CaTi2O4-type Al2MgO4, Na substituting for Al, 1 in 12 by r²SCAN+D3(BJ) -> net μ_spin per cell 2 μB, highest spin magnetic moment among all atomic sites 0.523 μB